First-principles data

| Formula | Space group | System | Theory | Remark | Result |
|---|---|---|---|---|---|
| Ir(111), with a quarter layer of O in fcc hollows (2×2) | - | band of the bend of OH bonded to two Ir (mixed with the bend of CH bonded to two C and Ru; the lower in wavenumber of 2 such; one mode per cell) at the reacting site after the step RuCp2 → C10H9Ru* + H* (RuCp2 dissociates at a C-H bond of a ring), 1.0 nm² cell | PBEsol | such values missed their lab check in r2SCAN+rVV10; the product may have lower forms | harmonic normal-mode frequency 766 cm-1 |
| amorphous In-Ga-O with In:Ga = 1:5 | - | O atom (bonded to 1 In and 2 Ga; 3.51 Å from the defect) at interstitial H (charge -1; as a hydroxyl; nearest metals Ga at 2.2 Å, Ga at 2.4 Å, In at 2.7 Å, In at 3.0 Å and Ga at 3.2 Å) | HSE06 on r²SCAN geometries | such values missed their lab check; a learned potential made the glass; metals trap two of the electrons, and in HSE06 such forms are almost never as stable as charge +1; includes a lasting rearrangement of the glass | ¹⁷O QCC (C_Q) 3.60 MHz |
| H2O* → OH* + H* on Mo(321) already carrying 1.2 × 10¹⁴ C6H6/cm² | - | supercell area of 1.67 nm² | harmonic transition-state theory on r²SCAN+rVV10//rev-vdW-DF2 | the same calculation in rev-vdW-DF2 missed its lab check on clean surfaces' barriers; any barrier to entering the layer is left out | common logarithm of the reaction probability per surface collision from the gas phase at 300 °C, layer blocking not included 0.0 |
| bixbyite In2O3 | Ia-3, cubic | Rh at the In position (Rh_In), charge +1, spin 1/2, on the In site with 6 O at a mean 2.18 Å, about Ci symmetry, nucleus: O with 4 In at 2.11 to 2.24 Å, 4.06 Å from the atom with the most spin, mean of 2 alike | DD-PBE0 on HSE06 geometries | - | a_iso(¹⁷O) -3.86 MHz; anisotropic part b of the ¹⁷O hyperfine interaction (A∥ = a_iso + 2b) -2.24 MHz; ¹⁷O NQCC -1.63 MHz; site spin magnetisation (Voronoi-cell integration) 0.012 electrons |
| amorphous In-Ga-O with In:Ga = 1:1 | - | O atom (bonded to 1 In and 2 Ga; 2.91 Å from the defect) at an O vacancy with one H 2.1 Å away (charge -1; as H on metal; the missing O was bonded to 3 Ga; the metals nearest to the vacant site are Ga at 1.7 Å, In at 1.7 Å, Ga at 2.7 Å, Ga at 3.3 Å and Ga at 3.4 Å) | r2SCAN | not checked against measurements; a learned potential made the glass; metals trap two of the electrons, and in HSE06 such forms are almost never as stable as charge +1; includes a lasting rearrangement of the glass; without the cell's charged background, about 0.2 eV higher per unit of positive charge; with the core hole its sign may differ | O 1s BE shift (initial state only) vs. mean O BE of the defect-free film 0.06 eV; initial-state contribution to the O 1s binding energy shift, referenced to the same atom with no defect present 0.38 eV |
| diamond cubic Si | - | Zn–Se defect pair (Zn_Si–Se_Si), charge +1, spin 1/2, about Cs symmetry, nucleus: Si with 4 Si at 2.35 to 2.36 Å, 3.8 Å from the atom with the most spin, mean of 2 alike, the lower in isotropic coupling's size of 2 such | DD-PBE0 on HSE06 geometries | probably depends on the cell's size | site spin magnetisation (Voronoi-cell integration) 0.014 electrons |
| reaction Rh(acac)(cod)* → Rh(cod)* + acac* on Rh(211) precovered with 1.1 acac per nm² | - | 1.78 nm² cell, acac: acetylacetonate, cod: 1,5-cyclooctadiene | harmonic transition-state theory on r²SCAN+rVV10//rev-vdW-DF2 | the same calculation in rev-vdW-DF2 missed its lab check on clean surfaces' barriers; the barrier may be far too high, as the path may not begin at the reactant's lowest pose; the slab's lower magnetic state isn't used; may be too fast, as any rise to the separated fragments isn't counted | log₁₀ of the forward rate constant k_f (s⁻¹) at 200 °C -4.5; log₁₀ of the forward rate constant k_f (s⁻¹) at 300 °C -1.2; log₁₀ of the forward rate constant k_f (s⁻¹) at 400 °C 1.1; common logarithm of the reaction probability per surface collision from the gas phase at 300 °C, layer blocking not included 0.0 |
| cubic SrTiO3 (Pm-3m) with Cl on 1.23% of the O sites (6.2×10²⁰ cm⁻³) | - | periodic array of neutral dopants, at the undoped r2SCAN lattice, no spin-orbit coupling | LAK on r²SCAN geometries | the same calculation in HSE06 missed its lab check; forms that distort the whole host were lower | m*_opt (undoped host, rigid bands, same electron concentration) 0.748 m0; rigid-band unscreened plasma energy of the pristine host at equal electron density 1.07 eV |
| hexagonal GaN | - | Fe–Ca defect pair (Fe_Ga–Ca_Ga), charge 0, spin 2, about Cs symmetry, nucleus: Ga with 4 N at 1.92 to 1.96 Å, 3.25 Å from the atom with the most spin, mean of 2 alike | DD-PBE0 on HSE06 geometries | - | site spin magnetisation (Voronoi-cell integration) 0.018 electrons |
| MgZnO2 (magnesium zinc oxide) | Pmc21, orthorhombic | Mn at the Mg position (Mn_Mg), atomically ordered alloy, each species in equilibrium with its pure elemental phase | HSE06 | a hybrid suits this metal reservoir poorly; not checked against measurements | E_form (E_F at midgap) 1.20 eV; most stable charge state with the Fermi level at midgap 0.00 e; defect formation energy at the valence band maximum (q = +2) -1.05 eV; defect formation energy at the valence band maximum (q = +1) -0.47 eV; defect formation energy at the valence band maximum (q = 0) 1.20 eV |
| β-Ga2O3, clean (010) surface | - | ordered monolayer of the alcohol C10H5F17O (R-OH → RO* + H*, R = 1H,1H,2H,2H-perfluorodecyl, H* on a surface anion), 1.46 molecules per square nanometre, with 1 in the computational cell | optB88-vdW on rev-vdW-DF2 geometries | not checked against measurements; the uncoated surface has a lower, rebuilt form; includes a rearrangement of the surface | monolayer formation energy per molecule from the uncoated substrate and the vapor (negative values favorable) -3.70 eV |
| defect complex of N_O and H near the interface of amorphous HfO2 on amorphous InGa3Zn2O8 | - | depth in a-InGa3Zn2O8 = 2.3 Å, relative to interface 1 | HSE06 | one site in one model; includes a wider rearrangement of the stack; not checked against measurements | binding energy E_b referenced to an isolated H atom, positive for a bound state, with the defect charge unchanged at +2 3.58 eV; binding energy E_b referenced to an isolated H atom, positive for a bound state, with the defect charge unchanged at +1 3.39 eV; binding energy E_b referenced to an isolated H atom, positive for a bound state, with the defect charge unchanged at 0 4.73 eV; binding energy E_b referenced to an isolated H atom, positive for a bound state, for the Fermi level at the conduction band minimum of amorphous InGa3Zn2O8 4.40 eV |